Q: What does PBEsol give for a neutral S-on-Te antisite (next to 2 Nb and 1 W) in a sheet of NbWS2Te2 (36-atom cell, from the pure elements)?
A: The formation energy E_f is -1.12 eV.

Q: What does HSE06 give for substitutional Sb on the Al site (Sb_Al) in Al2MgO4 (I41/amd) (1 out of 8)?
A: The calculated largest spacing between adjacent energy levels near the Fermi level is 3.020 eV and the calculated HOMO-LUMO gap is 3.020 eV.

Q: What does HISS+SOC give for the (100) surface of IrGe (Pnma) (11.1 Å film)?
A: The calculated band-gap energy is 0.00 eV.
When bulk IrGe (B13, MnP type, Pnma) is measured, the band gap is 0 eV (a metal, no gap).

Q: What does r2SCAN+SOC give for the (11-20) surface of Fr2HCl (R-3m) (14.2 Å thick layer) (remark: doubtful: it includes the strain energy of another functional's geometry)?
A: The E_surf is 0.19 J m-2.

Q: What does r²SCAN give for substitutional As on the Si site (As_Si) in AgSrSi (P63/mmc) (1 out of 8)?
A: The density of states N(E) averaged over approximately E_F ± 0.4 eV is 0.638 states/eV per atom.

Q: What does LDA give for TiZr2S4Se2 (Cm)?
A: The calculated E_g (direct) is 0.391 eV.

Q: What does ωB97X give for NaCl-type MgSe?
A: The absorption edge at α = 10 μm⁻¹ is 8.674 eV, the R(589 nm) is 11.16 %, the real refractive index (589 nm) is 2.003, the Im(ñ) at 589 nm is 0.000, the real refractive index (193 nm) is 2.311 and the Im(ñ) at 193 nm is 0.000.
When it is measured, the refractive index is 2.44 (rock salt, at 589 nm).

Q: What does optB88-vdW give for Li substituting for Zn (site 1 of 3) in Ca2Zn4InGa3 (C222) (1 in 12)?
A: The density of states N(E) averaged over approximately E_F ± 0.4 eV is 0.362 states/eV per atom.